Simulation summary

Compound; Space group; Theory; Average DOS within approximately ±0.2 eV of the Fermi level [states/eV per atom]; Average vF [10⁵ m/s]
MgYPdRh; F-43m, No. 216; sX-LDA; 0.398; 5.890